First-principles data

Mg₆NbSb₂N₉ [C2/m] / r²SCAN+rVV10 / E_form -0.81 eV per atom
Ba₉Pd₆N₂ [R-3] / r2SCAN / E_form -0.54 eV per atom
Cu₃TiNb₃O₁₁ [R-3c] / r2SCAN / E_form -2.33 eV per atom
Ba₄As₃ [I-43d] / PBEsol / E_form -1.09 eV per atom
CsHf6Zr3N12 [C2/m] / r2SCAN / E_form -1.72 eV per atom
Hf₂CuGe₂PS [P4/nmm] / r2SCAN / E_form -0.89 eV per atom
CsBa₂ReO₆ [P2₁/c] / r2SCAN / E_form -2.42 eV per atom
NaRu₁₁O₄₄(BrO₃) [P1] / optB86b-vdW / E_form -0.73 eV per atom